Calculated properties

hexagonal ScRuGe (P-62m) by r2SCAN -> formation energy -0.85 eV/atom
BiMoO4 (P21/c) by r2SCAN -> formation energy -1.79 eV/atom